a-Si3N4 slab terminated by NH2 (4.3 nm⁻²) and NH (4.3 nm⁻²), reaction [C6H4N3]* + Mo(CO)6 → [C6H4N3]Mo(CO)5* + CO at a full inhibitor layer of benzotriazole (bound by benzotriazole + NH2* → C6H4N3* + NH3; 3.4 per nm²), less one molecule per cell,, in-plane cell area 1.16 nm²
functional: optB88-vdW//r²SCAN+rVV10
remark: not checked against measurements; its edge-sharing tetrahedra may be unusually reactive; one patch of a glass that a learned potential made; the slab has a lower form
adsorbed-product state energy with respect to the isolated reactants: 0.07 eV

a shorted capacitor of wurtzite AlN (0001) between Ti-ended TiN(111) electrodes, 16 cation planes thick, rock-salt TiN strained to fit the film, abrupt single-domain model, planes counted from the interface that the polarization points away from
functional: r²SCAN+rVV10
remark: not checked against measurements
average cation Bader charge in cation layer 1: 2.39 e
average cation Bader charge in cation layer 2: 2.40 e
average cation Bader charge in cation layer 3: 2.40 e
average cation Bader charge in cation layer 4: 2.40 e
average cation Bader charge in cation layer 5: 2.40 e
average cation Bader charge in cation layer 6: 2.40 e